We ran PBEsol+DMFT on monoclinic Co1 I3 In1 (C2/m) (keeping the InMnI3 lattice) and found that its largest long-lived d-shell local moment in the paramagnetic state is 2.900 μ_B and its largest instantaneous d-electron local moment is 2.921 μ_B.
We ran DFT-r2SCAN on hexagonal Na6 S4 Sn1 (P63mc) and found that its atomic volume is 24.7 Å³ per atom.
When tetragonal Al1 B4 N5 (I-4m2) ((100)-plane biaxial strain: -1.5%) is calculated with DFT (LDA), the electron effective mass m* is 0.51 m0.
When wurtzite CdS (P63mc) ((10-10)-plane biaxial strain: -1%) is calculated with MACE-MPA-0 (machine-learned potential), the elastic strain energy is 1.124 meV per atom and the direction-averaged in-plane stress σ_ip (positive for tension) is -0.673 GPa.
When orthorhombic Ge6 Ta1 V2 (C222) (keeping the Hf2TaGe6 lattice) is calculated with PBEsol+DMFT, the largest long-lived d-shell local moment in the paramagnetic state is 0.499 μ_B, the largest instantaneous d-electron local moment is 2.030 μ_B and the quasiparticle mass enhancement 1/Z is 1.357.
We ran DFT-r2SCAN on orthorhombic Cu2 Sn1 Te3 (Cmc21) and found that its atomic volume is 28.7 Å³ per atom.
When rhombohedral Co1 Ge1 O3 (R32) is calculated with DFT-r2SCAN, the magnetic moment is 0.60 μB per atom.
We ran WC on hexagonal N2 Pb1 Si1 Ti4 (P-6m2) (keeping the Ti4SnSiN2 lattice) and found that its density of states within about 0.2 eV of the Fermi energy is 0.638 states/eV per atom.
We ran HSE12s on MgMnRu2 (R-3m) (remark: doubtful) and found that its atomic volume is 15.4 Å³ per atom.
We ran rMS-RPBEl on monoclinic Co1 Hf3 Pd1 Si4 (Cm) and found that its density of states within about 0.2 eV of the Fermi energy is 0.476 states/eV per atom.
We ran DFT-PBEsol on BaAg2SiS3Se (Cmm2) and found that its electron effective mass m* is 0.21 m0.
When cubic ReO3 (Pm-3m) is calculated with SG4, the density of states within about 0.4 eV of the Fermi energy is 0.223 states/eV per atom, the modulus of rigidity (Hill average) is 131.3 GPa, the E_Hill is 336.8 GPa, the Poisson's ratio (Voigt–Reuss–Hill average) is 0.282, the aggregate compressional wave velocity V_P is 7.718 km/s and the transverse acoustic velocity v_T in polycrystalline form is 4.249 km/s. In experiments on it, the shear modulus is 110.4 GPa (cubic, 300 K, Hill average from single-crystal elastic constants, ultrasonic pulse) and the Poisson's ratio is 0.212 (cubic, 300 K, Hill average from single-crystal elastic constants, ultrasonic pulse).